When the reaction Al(C2H5)2* + TiI4* → Al(C2H5)2I* + TiI3* on the Al-terminated Al3Ti(110) surface is calculated with harmonic transition-state theory on optB88-vdW//rev-vdW-DF2 (remark: the same calculation in rev-vdW-DF2 missed its lab check on barriers; the saddle is only one stage's, and another may be higher; DFT didn't follow the whole path), the log10 of the site-normalized forward rate constant in s⁻¹ at unit coverages, 200 °C is 10.0, the log10 of the site-normalized forward rate constant in s⁻¹ at unit coverages, 300 °C is 10.3, the log10 of the site-normalized forward rate constant in s⁻¹ at unit coverages, 400 °C is 10.6 and the log10 of the reverse reaction rate per site in s⁻¹ at unit coverages and 300 °C is 10.6. We ran PBEsol at r²SCAN's lattice on a defect pair of a hydrogen interstitial and substitutional oxygen on the nitrogen site (H_i–O_N) in AlN (charge 0, Cs symmetry, local vibrational mode: the 2nd highest of 3) and found that its harmonic wavenumber ν̃ is 1469 cm^-1. We ran CCSD(T)//ωB97X-D3(BJ) on gaseous BCl(OEt) (name: chloro(ethoxo)boron) (remark: not checked against measurements) and found that its VIE is 8.18 eV, its adiabatic ionization energy is 6.43 eV, its EA_vert is 0.46 eV, its adiabatic EA (anion relaxes to weakly associated fragments) is 1.21 eV and its VDE (anion optimizes to a loose complex of fragments) is 4.30 eV. When interstitial Ni in anatase TiO2 (I41/amd) is calculated with HSE06 (remark: a lower state may be missing; this method missed its lab check on levels), the ZPL (e⁻ capture at q = +3) is 2.10 eV, the lattice relaxation energy for electron capture by the +3 charge state is 1.41 eV, the mean phonon energy of the q → q − 1 electron-capture transition with q = +3 is 77 meV, the lower bound on the electron–phonon coupling strength (Huang–Rhys S) for electron capture at defect charge +3 is 18.3 and the classical barrier for electron capture by multiphonon emission at a center of charge +3 is 0.08 eV. We ran HSE06 on Mg (Im-3m) (r2SCAN structure) (remark: the lattice has imaginary phonons at 295 K in one or more functionals) and found that its average Fermi velocity is 13.9 ×10⁵ m/s. We ran TASK on amorphous indium zinc oxide with In:Zn = 2:1 (remark: a learned potential made the glass; this method's gaps are too narrow, to judge by measurements; larger cells give narrower gaps) and found that its calculated Eg with tail states is 1.71 eV. We ran LDA on a superlattice of alternating rutile TiO2 and ZrO2 layers in the (001) orientation (3 and 3 cation planes in turn, stress-free, space group Amm2, the ideal rutile cell's axes a ≤ b) (remark: the same calculation in r2SCAN+rVV10 missed its lab check; the cell is polar, so this may be a frozen ferroelectric's response; undoped rutile TiO2 comes out much too soft) and found that its soft phonon frequency for polarization along a is 67 cm^-1, its soft-mode frequency along the b axis is 67 cm^-1, its soft-mode frequency along the c axis is 109 cm^-1, its fraction of the a-axis ionic permittivity due to the soft mode is 0.49, its soft-mode share of the b-axis lattice permittivity is 0.49 and its ratio of the soft-mode dielectric strength to the ionic permittivity along c is 0.19. We ran r²SCAN+rVV10 on a wurtzite GaN (10-10) slab model (space group P63mc, 6 cation layers, no substrate) (2×1 cell, with 3 HF taken up on each face per 33 Å² cell) (remark: not checked against measurements; some molecules are loosely bound and turn easily; sensitive to the arrangement of H; the k-mesh can miss a band edge) and found that its IP (average of both sides) is 8.22 eV, its EA (average of both surfaces) is 5.58 eV and its calculated bandgap (counting any surface states) is 2.64 eV. We ran LAK on r²SCAN geometries on an O atom (bonded to 4 Zn; 3.90 Å from the defect) at an O vacancy (charge +2; the missing O was bonded to 4 Zn; nearest metals Zn at 2.1 Å, Zn at 2.3 Å, Zn at 2.3 Å, Zn at 2.4 Å and Zn at 2.9 Å) in a-GaZnO (Ga:Zn = 1:5) (remark: such values missed their lab check; a learned potential made the glass) and found that its nuclear quadrupole coupling constant C_Q of ¹⁷O is -1.66 MHz. When wurtzite AlN with Ca on 4.17% of the cation sites and Ti on 4.17% of the cation sites (stress-free, one quasi-random Al44Ca2Ti2N48 cell) is calculated with r²SCAN+rVV10, the c-axis longitudinal speed of sound under open-circuit conditions is 10.51 km s⁻¹. When a surface Mo atom (bonded to H, O and 10 Mo; 1.1 Å below the adsorbate-free surface's top heavy atom) beside reacted acetylacetone (enol) (split into C5H7O2 (on Mo) and H (on Mo)) on O(2×1)/Mo(110) with threefold-hollow adsorption at θ_O = 0.5 (coverage 0.89 per nm²) is calculated with r²SCAN ΔSCF on r²SCAN+rVV10 geometries (remark: its lab check passed, but had no case like this; other products may be lower), the binding energy of the Mo 3d5/2 photoemission line (zero at the Fermi level, calibrated using one measured line) is 228.13 eV, the XPS chemical shift of Mo 3d5/2 from the substrate component is 0.23 eV, the ΔBE_initial(Mo 3d5/2) vs. substrate peak is 0.29 eV and the ΔBE_final(Mo 3d5/2) vs. substrate peak is -0.06 eV. When the dissociation of adsorbed IrF into adsorbed Ir and F on Ir(111) with 2.9 preadsorbed I atoms per nm² (1.03 nm² cell) is calculated with harmonic transition-state theory on r²SCAN+rVV10//rev-vdW-DF2 (remark: the same calculation in rev-vdW-DF2 missed its lab check on clean surfaces' barriers), the log10 of the forward rate constant in s⁻¹ at 200 °C is -1.9, the log10 of the forward rate constant in s⁻¹ at 300 °C is 0.6, the log10 of the forward rate constant in s⁻¹ at 400 °C is 2.4 and the log10 of the reverse reaction rate per site in s⁻¹ at unit coverages and 300 °C is 9.3. When the gas-phase reaction ReO3I → ReO3 + I is calculated with PBE0-D3(BJ), the length of the Re-I bond to the dissociating ligand before dissociation is 2.575 angstrom, the sum of Wiberg-Mayer bond orders to the leaving ligand is 0.89, the compliance-based force constant of the bond that breaks is 221 N/m, the Q_Bader(L), L = leaving ligand, reactant geometry is -0.22 e and the electronic dissociation energy to unrelaxed fragments is 326 kJ/mol. When the reaction SiH2Cl* + H* → SiH2* + HCl(g) (elimination from an adsorbed fragment; the group's Cl leaves with the other site's H, and its Si atom bonds to that site) at two neighbouring atoms of a step's edge (Si-SiH2Cl and Si-H) on stepped 4H-SiC(000-1) surface with bilayer steps, H-terminated except at the reaction site (2.62 nm² cell) is calculated with transition-state theory on RPBE//r²SCAN+rVV10 (remark: not checked against measurements), the log10 of k in 1/s for the activated step at a temperature of 1100 °C is 4.7, the log10 of k in 1/s for the activated step at a temperature of 1350 °C is 6.1 and the log10 of k in 1/s for the activated step at a temperature of 1600 °C is 7.1. When BH2OCH(CH2N(CH3)2)(CH3)* → dmap* + BH2* on Ni(111) (dmap: 1-dimethylamino-2-propoxide) is calculated with rev-vdW-DF2 (remark: this method missed its lab check), the transition-state energy relative to the adsorbed reactant is 1.08 eV and the transition-state level on the energy profile, with the gas-phase reactant as zero is -0.65 eV. We ran rev-vdW-DF2 on TaF2 adsorbed on the nitrogen-terminated (10-11) face of epsilon-phase TaN (remark: this method missed its lab check) and found that its E_form (ref. Ta(s), HF(g), H2(g)) is -3.65 eV. We ran HSE06 on W2As3 (#12) (r2SCAN structure, axes b < c < a) and found that its average Fermi velocity is 4.25 ×10⁵ m/s. When an O atom (neighbours Ga at 1.82 Å (which has 4 O), Zn at 1.95 Å (4 O), In at 2.12 Å (6 O); 3.06 Å from the defect) at an O vacancy holding one H (charge -1; as H on metal; the missing O was bonded to 1 In and 3 Ga; nearest metals Ga at 2.0 Å, Ga at 2.2 Å, Ga at 2.5 Å, In at 2.5 Å and In at 2.9 Å) in amorphous InGaZnO4 is calculated with LAK ΔSCF on r²SCAN geometries (remark: not checked against measurements; a learned potential made the glass; metals trap two of the electrons, and in HSE06 such forms are almost never as stable as charge +1; without the cell's charged background, about 0.2 eV higher per unit of positive charge), the O 1s core-level shift (CLS) from the mean O binding energy in the pristine film is -0.31 eV. We ran GGA-PBEsol on Hf0.75Zr0.25O2 in the polar orthorhombic phase (space group Pca2_1, No. 29) with uncompensated V_O on 1.56% of O sites (stress-free, one quasi-random Hf24Zr8O63 cell, single domain, axis 1 the long one and 3 along the polarization as counted from fluorite) (remark: not checked against measurements) and found that its piezoelectric tensor component d33 is -2.8 pm/V, its piezoelectric tensor component d31 is -2.1 pm/V, its piezoelectric tensor component d32 is -2.1 pm/V, its piezoelectric tensor component d15 is -2.4 pm/V, its piezoelectric tensor component d24 is 8.0 pm/V and its clamped-film piezoelectric coefficient d33,f along c is -4.21 pm/V. We ran r²SCAN-D4/SMD//B3LYP-D4 on the aqueous cleavage of the Sn-O bond of Sn(OH)3-OIn(OH)2(H2O) (a cluster model of an oxide of In, Ga, Zn or Sn, such as IGZO or ITO) by H3PO4 (3 further explicit waters, etchant at 1 mol/L, a path on which the metal first binds the new group) (remark: this method missed its lab check; the change with temperature is unreliable; the metal has fewer neighbors than in many solids, so may react far more easily than its film; the metal may hold too few waters; ωB97M-V's barriers on metals are below measured ones; forms with a further bridge, which can be much lower, were left out) and found that its log10 of the Eyring rate constant per bond (s⁻¹) at 80 °C and 1 M etchant is 2.7 and its log10 of the Eyring rate constant per bond (s⁻¹) at 160 °C and 1 M etchant is 4.6. When a single Bi adatom on Co(0001) is calculated with r²SCAN+rVV10 (remark: this method missed its lab check on metal adatoms; the program warned about an electronic state), the energy of adsorption from the free atom (negative for stable adsorption) is -3.625 eV. When R3m-phase InGaZnO4 doped on the Zn site at Sb/(Sb + Zn) = 11.1 at.% (1.4×10²¹ Sb atoms/cm³) (crystal with Ga and Zn in separate layers, periodic array of neutral dopants, at the undoped r2SCAN lattice, no spin-orbit coupling) is calculated with LAK on r²SCAN geometries (remark: not checked against measurements), the EF − EC (rigid-band approximation, undoped host at the same electron concentration) is 1.309 eV and the DOS(EF) of the pristine host under equivalent rigid-band electron doping is 2.1e+21 per eV per cm³. We ran r²SCAN-D4//ωB97X-D3(BJ) on the gas-phase dissociative electron attachment e⁻ + TiH2Cl → TiHCl + H⁻ (remark: not checked against measurements) and found that its thermodynamic threshold energy at 0 K is 1.86 eV. When Pt3Tl2 (P63/mmc) (r2SCAN structure) is calculated with LAK + Boltzmann transport with a constant mean free path (remark: the same calculation in r2SCAN missed its lab check; the mean Hall coefficient's sign depends on the scattering that is assumed), the ordinary Hall coefficient R0 at 295 K in a weak field parallel to a (negative for electron-like carriers) is -11.8 ×10⁻¹⁰ m³/C, the low-field ordinary RH (295 K, H ∥ c) is 49.2 ×10⁻¹⁰ m³/C and the ordinary ⟨RH⟩ (295 K, B → 0, orientation average) is 8.53 ×10⁻¹⁰ m³/C. When the reaction O(surface) + Cl2(g) → 2 Cl(surface) + 1/2 O2(g) on initially bare (0001) surface of α-Al2O3 after O → 2 Cl exchange at 7.3 O sites per nm² (1.37 nm² cell) is calculated with r²SCAN+rVV10 (remark: not checked against measurements; a rebuilt layer, which a real surface needn't reach), the ΔEr averaged over coverage from 0 to this value is 0.05 eV. We ran r²SCAN+rVV10 on the etch step *ReCl2 + *Cl → ReCl3(g) (the Re is an adatom, and takes Cl from the terrace) on Re(0001) with 5.7 Cl per nm² on its terrace (1.05 nm² cell) (remark: not checked against measurements) and found that its energy of reaction to the adsorbed products, desorption energy not included is 0.64 eV and its reaction energy to the adsorbed product in its most stable configuration found is 0.58 eV. When the reaction Si-O + H2 → Si-H + H-O of one molecule with one Si-O bond in F-doped silicon oxide (SiOF) with 7 at.% F (amorphous Si36F8O68 model) (at the bond with the lowest transition state found) is calculated with r²SCAN+rVV10 (remark: barely checked against measurements; the glass is a bond-switching model; probably about 0.2 eV too low, to judge by coupled cluster on molecules), the activation energy Ea from the lowest-energy pre-reaction state at the bond is 2.26 eV. When the gas-phase reaction MoOF4 + Si(NH2)4 → Mo(NHSi(NH2)3)(OH)F4 (second reactant: a molecular model of an amino group; surface modeled: silicon nitride) is calculated with transition-state theory with Eckart tunneling on ωB97M-V//ωB97X-D3(BJ) (remark: not checked against measurements; another of the model's groups binds in the highest saddle, which may lie too low; part of the path wasn't followed, so the barrier may be higher), the log10 of the per-collision reaction probability at 100 °C in the high-pressure limit is -19.2, the log10 of the per-collision reaction probability at 200 °C in the high-pressure limit is -16.6, the log10 of the per-collision reaction probability at 300 °C in the high-pressure limit is -14.9 and the log10 of the per-collision reaction probability at 400 °C in the high-pressure limit is -13.7. When C on S's site beside a vacancy of S across the layer in free-standing monolayer 2H-MoS2 is calculated with HSE06 (remark: such sites, shapes and spins missed their lab check), the total spin moment, charge state +1 is 1 Bohr magnetons, the nearest-neighbour C–Mo distance in charge state +1 is 1.91 angstrom, the net Bader charge of C in the +1 charge state is -1.21 e, the total spin moment, charge state 0 is 0.0 Bohr magnetons, the nearest-neighbour C–Mo distance in charge state 0 is 1.94 angstrom and the net Bader charge of C in the 0 charge state is -1.18 e. We ran RPBE on rescaled rev-vdW-DF2 geometries on atomic Cl on the Si-terminated tetragonal MoSi2(112) surface (1.2 Cl atoms/nm², most stable site) (remark: the same calculation in rev-vdW-DF2 missed its lab check on pure metals) and found that its adsorption energy (Cl taken from gaseous HCl minus ½ H2, negative if exothermic) is -1.24 eV. We ran harmonic transition-state theory on RPBE//rev-vdW-DF2 on the decomposition of surface-bound CHCO to surface-bound CHC and O on Rh(111) already carrying 6.0 O adatoms per nm² (1.01 nm² cell) (remark: the barrier may be too high, as the path starts above the reactants' lowest state; the layer rearranges into a higher form than its reference, and a lower one may exist) and found that its log10 of the forward rate constant in s⁻¹ at 200 °C is -16.4, its log10 of the forward rate constant in s⁻¹ at 300 °C is -11.3, its log10 of the forward rate constant in s⁻¹ at 400 °C is -7.8 and its log10 of the reverse reaction rate per site in s⁻¹ at unit coverages and 300 °C is 1.3. We ran GGA-PBEsol on randomly located oxygen interstitial defects (O_i) in Al3Nb (#139) (D022 structure, 12.0 per 100 lattice sites) and found that its r.m.s. atomic displacement √⟨u²⟩ relative to the lattice sites is 0.14 angstrom, its largest principal strain against the perfect crystal at equal volume (in any cell, uncertain by up to 2 points) is 2.4 %, its mean coordination number (CN) of an interstitial with Al atoms is 3.8 and its mean coordination number (CN) of an interstitial with Nb atoms is 1.